Calculations on CH₃NCCH(ads) → CH₃N(ads) + CHC(ads) on RuAl(100) with Al termination with r2SCAN+rVV10//rev-vdW-DF2 (remark: the same calculation in rev-vdW-DF2 missed its lab check) yield a reaction barrier measured from the adsorbed reactant of 1.24 eV.